Computed values

crystal	symmetry	method	formation energy per atom [eV/atom]
tetragonal CdCa3O4	I4/mmm	r2SCAN meta-GGA	-2.74
orthorhombic NiK3O4	Fmm2	r²SCAN+U	-1.09